Computed values

Formula	Symmetry	Method	Enthalpy of formation [eV per atom]
cubic LaPtAs	F-43m, No. 216	r2SCAN+D4	-0.9
tetragonal La4Zn3Sb8	P-4m2, No. 115	r2SCAN+rVV10	-0.9
tetragonal Zn4N2Te	I-4, No. 82	r²SCAN	-0.1
BiAlO3	P4mm	r²SCAN	-2.3